When Al₃Cu₂Co in P-3m1, #164 is calculated with DFT (r2SCAN), the density of electronic states g(E) within roughly 0.2 eV on either side of the Fermi level is 0.283 states/eV per atom. When Al₅NiWTi in P2, #3 (uniaxial strain ∥ [010]: +3%) is calculated with DFT-PBEsol, the density of electronic states g(E) within roughly 0.2 eV on either side of the Fermi level is 0.636 states/eV per atom, the E(ε) − E(0) is 10.57 meV atom⁻¹ and the σ (uniaxial, tension positive) is 7.612 GPa. We ran DFT (LDA) on PbO2 in Fm-3m (at 1.5 GPa) and found that its density of electronic states g(E) within roughly 0.2 eV on either side of the Fermi level is 0.227 states/eV per atom and its average vF is 2.261 10⁵ m/s. When In₂CuAg₂Pd in P3m1, #156 (lattice parameters set to NiAg₂CuIn₂ values) is calculated with DFT (LDA), the density of electronic states g(E) within roughly 0.2 eV on either side of the Fermi level is 0.250 states/eV per atom. When In₂Ti₅ in C2/m, #12 is calculated with rMS-RPBEl, the density of electronic states g(E) within roughly 0.2 eV on either side of the Fermi level is 0.956 states/eV per atom. When PdCoSrO₆ in P312, #149 is calculated with DFT (r2SCAN), the density of electronic states g(E) within roughly 0.2 eV on either side of the Fermi level is 0.490 states/eV per atom, the spin polarization P close to the Fermi level is -99.35 % and the maximum site-projected spin moment is 1.201 μ_B. We ran rSCAN on Ag₆Ni in R-3m, #166 and found that its density of electronic states g(E) within roughly 0.2 eV on either side of the Fermi level is 0.364 states/eV per atom. We ran DFT (r2SCAN) on B2 RuV and found that its density of electronic states g(E) within roughly 0.2 eV on either side of the Fermi level is 1.558 states/eV per atom, its average vF is 3.195 10⁵ m/s, its GH is 87.64 GPa, its Hill Young's modulus EH is 237.4 GPa, its C11 is 362.3 GPa and its C12 is 226.3 GPa. We ran DFT-PBEsol on Sn₃Au₂ in P6₃/mmc, #194 and found that its density of electronic states g(E) within roughly 0.2 eV on either side of the Fermi level is 0.437 states/eV per atom. We ran DFT-PBEsol on Cu₃AgCo in R3m, #160 ((0001) biaxial strain, ε = -3%) and found that its density of electronic states g(E) within roughly 0.2 eV on either side of the Fermi level is 0.557 states/eV per atom, its spin polarization P close to the Fermi level is -43.34 %, its maximum site-projected spin moment is 1.504 μ_B and its average in-plane stress (tensile positive) is -11.93 GPa. When FeLaSi in P4/nmm, #129 ((100) biaxial strain, ε = +1.5%) is calculated with DFT (r2SCAN), the density of electronic states g(E) within roughly 0.2 eV on either side of the Fermi level is 0.922 states/eV per atom, the E(ε) − E(0) is 3.306 meV atom⁻¹ and the average in-plane stress (tensile positive) is 1.626 GPa. When V2N in I41/amd is calculated with PBEsol+SOC, the density of electronic states g(E) within roughly 0.2 eV on either side of the Fermi level is 0.877 states/eV per atom. When VZrPtSe6 in P3m1 is calculated with rev-vdW-DF2, the density of electronic states g(E) within roughly 0.2 eV on either side of the Fermi level is 0.380 states/eV per atom, the spin polarization P close to the Fermi level is 63.19 % and the maximum site-projected spin moment is 1.366 μ_B. When Sn₂Au₂CuAg in Immm, #71 is calculated with DFT-PBEsol, the density of electronic states g(E) within roughly 0.2 eV on either side of the Fermi level is 0.329 states/eV per atom. We ran DFT (r2SCAN) on FeCrH in Pmma, #51 and found that its density of electronic states g(E) within roughly 0.2 eV on either side of the Fermi level is 0.730 states/eV per atom. When SbInPAs in R3m, #160 is calculated with DFT (r2SCAN) (remark: doubtful: the cells may differ in a second way, such as a distortion that only some of them made, so their differences needn't come from the stated change), the density of electronic states g(E) within roughly 0.2 eV on either side of the Fermi level is 0.129 states/eV per atom.